Computed values

bare Ru(0001) surface, reaction [C5H9O2]* + Hf(NMe2)4 → NMe2* + [C5H9O2]Hf(NMe2)3* (Hf(NMe2)4 = tetrakis(dimethylamido)hafnium) at a full inhibitor layer of pivalic acid (bound by tBuCOOH → C5H9O2* + ½ H2; 3.8 per nm²), less one molecule per cell,, lateral cell area: 1.57 nm² / rev-vdW-DF2//r²SCAN+rVV10 (remark: not checked against measurements; a chelated product may be lower; a product has no bond to the surface, and might desorb) / reaction energy (from the separated reactants to the adsorbed products): -0.42 eV
the reaction HCO* → CO* + H* on Mo/Si-terminated tetragonal MoSi2(110) / RPBE//rev-vdW-DF2 (remark: not checked against measurements) / reaction energy (each species adsorbed separately): -0.45 eV